substitutional P on the Al site at the Σ3 (112)[1-10] symmetric tilt grain boundary of CsCl-type NiAl, substitutional at an Al site 1.3 Å from the GB plane, one solute per 0.80 nm²
functional: r2SCAN
remark: not checked against measurements
segregation energy relative to a substitutional site in bulk NiAl (negative = favorable segregation): -0.39 eV